With r²SCAN+rVV10, we obtain for PbPt2S3Se3 [#8] (remark: doubtful: it includes the strain energy of another functional's geometry) a formation energy per atom of -0.4 eV atom⁻¹.